First-principles data

Calculations on Tl2ThSe3 (space group #12) with r2SCAN+rVV10 yield an E_above_hull of 0.0 meV per atom, a cohesive energy per atom of 4.46 eV atom⁻¹, a mass per unit volume of 7.72 g/cm3 and a formation energy per atom including spin-orbit coupling of -1.216 eV atom⁻¹.